Computed values

We ran r2SCAN+rVV10//rev-vdW-DF2 on the reaction Rh(acac)(cod)* + O* → Rh(cyclo[CH2CH2CHCHCH2CHCHCH])(acac)* + OH* on Rh(111) precovered with 5.1 O per nm² (1.57 nm² cell, acac: acetylacetonate, cod: 1,5-cyclooctadiene) (remark: the same calculation in rev-vdW-DF2 missed its lab check on clean surfaces' barriers; the slab's lower magnetic state isn't used) and found that its reaction barrier referenced to the separately adsorbed reactants is 1.33 eV.